First-principles data

Within HSE12, a (001)-oriented surface of rocksalt yttrium antimonide (film 9.2 angstroms in thickness) is found to have a density of states within about 0.2 eV of the Fermi level of 0.025 states/eV per atom.

Within hybrid DFT (HSE06), CsAlTe2 in I4/mcm is found to have a volume of 38.2 Å³/atom.

SrAuSbSe3 in P21/m was studied in DFT (r2SCAN), where its lattice constant a equals 8.325 Å, its lattice constant b equals 4.037 Å and its lattice constant c equals 9.892 Å.

Within DFT (r2SCAN), substitutional titanium on the molybdenum site in A15 Mo3Ge (site fraction 1/24) is found to have a lattice constant a of 4.933 Å, a mean distance from the doped site to its 14 nearest neighbours of 2.861 Å and a change in volume per atom of -0.071 %.

Within SevenNet-0 (machine-learned potential), the (001) surface of K2IrCl2Br4 in C2/m (11.7 Å film) is found to have a surface energy of 0.05 J/m2.

AgCu5 in Cmmm was studied in DFT (PBEsol), where its formation energy equals 0.06 eV/atom.

A 2D form of cadmium iodide in P-3m1 (2 layers thick) was studied in HSE06+D3, where its cleavage energy equals 0.14 J/m2.

Within WC, a (11-20)-oriented surface of MgZn2P2 in P-3m1 (film 5.9 angstroms in thickness) (remark: doubtful: it includes the strain energy of another functional's geometry) is found to have a surface energy of 0.94 J/m2.

Substitutional silver on the magnesium site in MgZrSb2 in P-3m1 (site fraction 1/9) was studied in vdW-DF-cx, where its density of states within about 0.4 eV of the Fermi level equals 0.358 states/eV per atom.

Within rVV10, a 2D form of triniobium octabromide in P-3m1 (1 monolayer) is found to have a formation energy of -1.13 eV/atom.

Within MS1, a (001) surface slab of PtCu2 (roughly 11 Å in thickness, outermost Cu sites occupied by Fe) is found to have a density of states within about 0.2 eV of the Fermi level of 0.573 states/eV per atom, a spin polarisation near the Fermi level of -31.89 % and a largest spin moment on one atom of 3.427 μB.

Within DFT (r2SCAN), Rb2ZrCl2I4 in C2/m is found to have a formation energy of -1.79 eV/atom.

A (11-20)-oriented surface of MgHgBeS3 in P3m1 (film 3.9 angstroms in thickness) was studied in HSE06@PBE, where its electron affinity equals 3.12 eV.

Ba2YS3 in P-3m1 was studied in hybrid DFT (HSE06), where its density of states within about 0.2 eV of the Fermi level equals 0.274 states/eV per atom.

The (010) surface of YbPtGe in Pnma (6.5 Å film) was studied in HISS (remark: doubtful: it includes the strain energy of another functional's geometry), where its surface energy equals 1.21 J/m2.

Substitutional germanium on the silicon site (next to 6 Hf, 2 Pd and 1 Si) in Hf3Pd4Si4 in Immm (25% Ge substitution) was studied in DFT (r2SCAN), where its density of states within about 0.4 eV of the Fermi level equals 0.291 states/eV per atom.

Within N12-SX, a (100)-oriented surface of Cs2CdAsH in P21/m (film 7.2 angstroms in thickness) is found to have an electron affinity of 0.99 eV.

Zr6FeGaSn in P-6 was studied in PET-OMat-S (machine-learned potential), where its volume equals 20.7 Å³/atom.

Within hybrid DFT (HSE06), Ta2WMo2Si3 in C2/c is found to have a density of states within about 0.4 eV of the Fermi level of 0.359 states/eV per atom.

Within DFT (PBEsol), Ba2MgGa7 in P-4m2 is found to have a density of states within about 0.4 eV of the Fermi level of 0.299 states/eV per atom, a shear modulus (Hill average) of 33.80 GPa, a Young's modulus (Hill average) of 82.99 GPa, an elastic constant C11 of 83.09 GPa, an elastic constant C12 of 29.18 GPa and an elastic constant C13 of 37.68 GPa.

Within HSEsol, SrNi2Ge2 in Fmmm is found to have a density of states within about 0.4 eV of the Fermi level of 0.440 states/eV per atom.

Within DFT (PBEsol), substitutional barium on the yttrium site in hexagonal yttrium oxide in P-3m1 (site fraction 1/18) is found to have a substitution energy of 5.21 eV.

The neutral nitrogen vacancy (site 7 of 8) in InGa6AlN8 in P3m1 (cell size N_atoms = 48) was studied in r²SCAN+D4 (remark: doubtful: the moment doesn't fit the electron count, so bands are partly filled on this k-mesh), where its net spin moment of the cell equals 0.520 μB and its largest spin moment on one atom equals 0.031 μB.

Within hybrid DFT (HSE06), a (101)-oriented surface of CaY5Ru4 in P4/mmm (film 10.0 angstroms in thickness) is found to have a calculated band gap of 0.00 eV.